Calculated properties

HSE06 hybrid DFT run on Al1 O3 Sb1 [R3m] finished: energy of formation = -2.08 eV/atom
HSE06 hybrid DFT run on N3 Sc2 Y1 [P-3m1] finished: energy of formation = -1.93 eV/atom
r2SCAN+rVV10 run on Cu4 Ge1 La1 P2 [P4/nmm] finished: energy of formation = -0.49 eV/atom
HSEsol run on Cs1 Hg1 Se3 Y1 [Cmcm] finished: energy of formation = -1.45 eV/atom
r2SCAN meta-GGA run on N1 Ti6 [P-31m] finished: energy of formation = -0.61 eV/atom
r2SCAN meta-GGA run on Br4 Co1 Cu1 [P2/m] finished: energy of formation = -0.52 eV/atom
r2SCAN meta-GGA run on As7 Dy2 Rh12 [P-3] finished: energy of formation = -0.77 eV/atom
r2SCAN+D4 run on As2 Se1 [P-3m1] finished: energy of formation = -0.05 eV/atom
r2SCANh run on yttrium molybdate [Pba2] finished: energy of formation = -2.71 eV/atom
r2SCAN meta-GGA run on CeNiIn [P-62m] finished: energy of formation = -0.48 eV/atom
r2SCAN+rVV10 run on half-Heusler NdNiBi finished: energy of formation = -0.75 eV/atom
r2SCAN meta-GGA run on Fe8 Ga2 Sn1 [C2/m] finished: energy of formation = -0.01 eV/atom
r2SCAN+rVV10 run on LaRhAl6 [P4/mmm] finished: energy of formation = -0.57 eV/atom
HSE06 hybrid DFT run on As2 Ca1 O8 Zr1 [I-4m2] finished: energy of formation = -2.25 eV/atom
r2SCAN meta-GGA run on Ba3 O5 Te1 Yb2 [P4/mmm] finished: energy of formation = -3.00 eV/atom
r2SCAN+rVV10 run on Bi4 Mg1 S7 [Cm] finished: energy of formation = -0.64 eV/atom
r2SCAN+rVV10 run on MgGa2PbAs4 [I-42m] finished: energy of formation = -0.31 eV/atom
r2SCAN+U run on Cu1 Li2 O8 W2 [P-1] finished: energy of formation = -2.09 eV/atom
r2SCAN meta-GGA run on GeNbO4 [I41/amd] finished: energy of formation = -2.15 eV/atom
r2SCAN meta-GGA run on Tb2MgSe4 [Fd-3m] finished: energy of formation = -1.99 eV/atom
r2SCAN meta-GGA run on In1 Zr1 [P4/mmm] finished: energy of formation = -0.43 eV/atom
r2SCAN+rVV10 run on Pd4 Sc5 Si6 [Immm] finished: energy of formation = -1.00 eV/atom
r2SCAN meta-GGA run on LaMgCu2 [P63/mmc] finished: energy of formation = -0.15 eV/atom
r2SCAN+rVV10 run on La4 Sn1 Te3 [I4/mmm] finished: energy of formation = -1.67 eV/atom
r2SCAN meta-GGA run on Mo2 Si1 [P-31m] finished: energy of formation = 0.28 eV/atom
HSE06 hybrid DFT run on orthorhombic BaCu2S2 finished: energy of formation = -1.14 eV/atom
HSE06+D3 run on As1 Bi1 Se3 [Pnma] finished: energy of formation = -0.24 eV/atom
HSEsol run on cubic boron arsenide finished: energy of formation = -0.13 eV/atom
r2SCAN+rVV10 run on barium hexagallate [P63/mmc] finished: energy of formation = -2.24 eV/atom
r2SCANh run on hexagonal yttrium indium oxide [P63cm] finished: energy of formation = -2.87 eV/atom
r2SCAN meta-GGA run on Bi5 O12 Rh2 [C2/m] finished: energy of formation = -1.13 eV/atom
r2SCAN meta-GGA run on CeMn4Al8 [I4/mmm] finished: energy of formation = -0.35 eV/atom